Calculated properties

SnRhZrLi in F-43m ((001) in-plane biaxial strain of -2.25%) was studied in hybrid DFT (HSE06), where its calculated Eg (direct) equals 2.275 eV. TaRhSn in F-43m (+1.5% biaxial strain in the (001) plane) was studied in PBE0, where its calculated Eg (direct) equals 2.592 eV. Within DFT (r2SCAN), ferroelectric lithium metatantalate (at 10 GPa) (remark: without LO-TO splitting) is found to have a maximum zone-center phonon frequency (no LO-TO splitting) of 946 1/cm. skutterudite iridium triantimonide was studied in hybrid DFT (HSE06), where its calculated energy band gap equals 0.69 eV. MgPt2In in I4/mmm was studied in optB88-vdW, where its cell volume per atom equals 16.9 Å³/atom. SnPdY2 in Amm2 was studied in MACE-MPA-0 (machine-learned potential), where its G_VRH equals 24.45 GPa, its aggregate Young's modulus Y (VRH) equals 64.67 GPa, its Voigt-Reuss-Hill Poisson ratio ν_VRH equals 0.323, its polycrystalline longitudinal elastic wave velocity vl equals 3.769 km s⁻¹, its polycrystalline transverse sound velocity equals 1.929 km s⁻¹ and its Debye characteristic temperature from elastic data equals 218.7 K. Li2Ga2Se3Te in C2 (+1% biaxial strain in the (010) plane) was studied in DFT (r2SCAN) (remark: without LO-TO splitting), where its maximum zone-center phonon frequency (no LO-TO splitting) equals 333 1/cm. ZnC4H4Se2S2 in C2 was studied in DD-PBE0, where its calculated energy band gap equals 3.77 eV. In2Te in Cmcm ((100) in-plane biaxial strain of +2%) was studied in DFT (PBEsol), where its mean density of states in a window of roughly ±0.2 eV centred on EF equals 0.412 states/eV per atom, its strain energy per atom equals 3.771 meV atom⁻¹ and its mean biaxial stress (tension positive) equals 1.055 GPa. AlGa4N5 in R3m was studied in DFT (r2SCAN), where its lowest zone-center optical phonon frequency (negative if imaginary) equals 91.65 1/cm. Within MACE-MPA-0 (machine-learned potential), Mn3VNb2 in P4/mmm is found to have a formation energy from the elements of -0.18 eV per atom. NiTaSi in C2/m was studied in r2SCAN+rVV10, where its cell volume per atom equals 13.2 Å³/atom.